Within LC-ωPBE-D3(BJ)/SMD//B3LYP-D4 with no outer waters, the aqueous conversion of [Hf(C2O4)2(OH)2(H2O)]²⁻ (pentagonal bipyramidal, singlet, ligand bound by 4 carboxyl O) to [Hf(C2O4)2(OH)2]²⁻ (octahedral, singlet, ligand bound by 4 carboxyl O) (balanced by liquid water; ligand, in any protonation state: oxalate) (remark: not checked against measurements) is found to have a standard Gibbs energy change at 25 °C of -7.3 kJ/mol.
Within ωB97M-V/SMD//B3LYP-D4 with no outer waters, the aqueous conversion of [Ca(NO3)(OH)(H2O)5] (distorted pentagonal bipyramidal, singlet, ligand bound by 1 O) to [Ca(NO3)(OH)(H2O)6] (dodecahedral, singlet, ligand bound by 1 O) (balanced by liquid water; ligand, in any protonation state: nitrate) (remark: not checked against measurements) is found to have a standard Gibbs energy change at 25 °C of 21.0 kJ/mol.
the aqueous conversion of [In(C5H8NO2)(H2O)4]²⁺ (octahedral, singlet, ligand bound by 1 amine N and 1 carboxyl O) to [In(C5H9NO2)(OH)(H2O)4]²⁺ (octahedral, singlet, ligand bound by 1 carboxyl O, protonated at amine N) (balanced by liquid water; ligand, in any protonation state: L-prolinate) was studied in r²SCAN-D4/SMD//B3LYP-D4 with no outer waters (remark: not checked against measurements), where its standard Gibbs energy change at 25 °C equals -6.2 kJ/mol.
the aqueous conversion of [CuBr2(H2O)3] (square pyramidal, doublet) to [CuBr2(H2O)2] (square planar, doublet) (liquid water as the balancing species) was studied in r²SCAN-D4/SMD//B3LYP-D4 with no outer waters (remark: not checked against measurements), where its standard Gibbs energy change at 25 °C equals -0.1 kJ/mol.
Within PBE0-D3(BJ)/SMD//B3LYP-D4 with no outer waters, the aqueous conversion of [Zr(C2O4)2(OH)(H2O)3]⁻ (dodecahedral, singlet, ligand bound by 4 carboxyl O) to [Zr(C2O4)2(OH)(H2O)2]⁻ (pentagonal bipyramidal, singlet, ligand bound by 4 carboxyl O) (balanced by liquid water; ligand, in any protonation state: oxalate) (remark: not checked against measurements) is found to have a standard Gibbs energy change at 25 °C of -19.6 kJ/mol.
the aqueous conversion of [Te(C2HO4)(OH)3(H2O)2] (octahedral, singlet, ligand bound by 1 carboxyl O, protonated at carboxyl O) to [Te(C2O4)(OH)2(H2O)2] (octahedral, singlet, ligand bound by 2 carboxyl O) (balanced by liquid water; ligand, in any protonation state: oxalate) was studied in ωB97M-V/SMD//B3LYP-D4 with 12 explicit outer waters and a learned potential's vibrations (remark: not checked against measurements; unsure by about 10 kJ/mol), where its standard Gibbs energy change at 25 °C equals 16.0 kJ/mol.
the aqueous conversion of [Mn(C2H3N3)2(H2O)4]²⁺ (octahedral, sextet, ligand bound by 2 ring N, protonated at ring N ×2) to [Mn(C2H3N3)2(H2O)3]²⁺ (trigonal bipyramidal, sextet, ligand bound by 2 ring N, protonated at ring N ×2) (balanced by liquid water; ligand, in any protonation state: 1,2,4-triazole) was studied in PBE0-D3(BJ)/SMD//B3LYP-D4 with no outer waters (remark: not checked against measurements), where its standard Gibbs energy change at 25 °C equals 14.7 kJ/mol.
Within r²SCAN-D4/SMD//B3LYP-D4 with no outer waters, the aqueous conversion of [Ti(C6H5O3)(OH)(H2O)3]²⁺ (distorted octahedral, singlet, ligand bound by 1 carbonyl O and 1 phenolic O) to [TiO(C6H6O3)(H2O)4]²⁺ (octahedral, singlet, ligand bound by 1 phenolic O, protonated at carbonyl O) (balanced by liquid water; ligand, in any protonation state: maltolate) (remark: not checked against measurements) is found to have a standard Gibbs energy change at 25 °C of 14.5 kJ/mol.
the aqueous conversion of [Ir(C2H7NO)(H2O)4]³⁺ (octahedral, singlet, ligand bound by 1 alcohol OH and 1 amine N, protonated at coordinated alcohol O) to [Ir(C2H7NO)(H2O)5]³⁺ (octahedral, singlet, ligand bound by 1 amine N, protonated at alcohol O) (balanced by liquid water; ligand, in any protonation state: ethanolamine) was studied in PBE0-D3(BJ)/SMD//B3LYP-D4 with no outer waters (remark: not checked against measurements), where its standard Gibbs energy change at 25 °C equals 13.6 kJ/mol.
the aqueous conversion of [Mn(CH2N5)(OH)(H2O)4] (distorted octahedral, sextet, ligand bound by 1 ring N) to [Mn(CH2N5)(OH)(H2O)3] (trigonal bipyramidal, sextet, ligand bound by 1 ring N) (balanced by liquid water; ligand, in any protonation state: 5-aminotetrazolate) was studied in ωB97M-V/SMD//B3LYP-D4 with no outer waters (remark: not checked against measurements), where its standard Gibbs energy change at 25 °C equals -8.6 kJ/mol.
Within LC-ωPBE-D3(BJ)/SMD//B3LYP-D4 with no outer waters, the aqueous conversion of [TaO(C2H4NO2)(OH)4]²⁻ (distorted octahedral, singlet, ligand bound by 1 amine N) to [TaO(C2H4NO2)(OH)4]²⁻ (octahedral, singlet, ligand bound by 1 carboxyl O) (ligand, in any protonation state: glycinate) (remark: not checked against measurements) is found to have a standard Gibbs energy change at 25 °C of -1.8 kJ/mol.
the aqueous conversion of [VCl5(H2O)]⁻ (octahedral, doublet) to [VCl5]⁻ (trigonal bipyramidal, doublet) (liquid water as the balancing species) was studied in PBE0-D3(BJ)/SMD//B3LYP-D4 with no outer waters (remark: not checked against measurements), where its standard Gibbs energy change at 25 °C equals 2.1 kJ/mol.